Calculated properties

Q: What does r²SCAN give for O4Sm2 (space group P-3m1) (remark: 4f moments left out)?
A: The magnetic moment is 0.00 μB/atom.

Q: What does r²SCAN give for AlCrGeV (space group F-43m)?
A: The magnetic moment is 0.05 μB/atom.

Q: What does r2SCANh give for Bi8O28Ti5Zr3 (space group P1)?
A: The magnetic moment is 0.00 μB/atom.

Task: estimate the HSE06 result for PtS (space group P4_2/m).
Answer: magnetic moment 0.00 μB/atom

Task: estimate the r²SCAN result for B3BeMn (space group Cm).
Answer: magnetic moment 0.00 μB/atom

Task: estimate the r2SCAN+rVV10 result for Bi2CdLi2Mg (space group P-4m2).
Answer: magnetic moment 0.00 μB/atom

Task: estimate the PBEsol result for AgPdSc2 (space group Fm-3m).
Answer: magnetic moment 0.00 μB/atom

Task: estimate the rev-vdW-DF2 result for BeFMgN (space group R-3m).
Answer: magnetic moment 0.00 μB/atom

Q: What does r²SCAN give for BaBiK (space group F-43m)?
A: The magnetic moment is 0.00 μB/atom.

Task: estimate the r2SCAN+rVV10 result for F3Sn (space group C2/c).
Answer: magnetic moment 0.00 μB/atom

Task: estimate the r2SCAN+rVV10 result for AgAlHg2Te4 (space group Pc).
Answer: magnetic moment 0.00 μB/atom

Q: What does r²SCAN give for N2ScTi (space group Fd-3m)?
A: The magnetic moment is 0.00 μB/atom.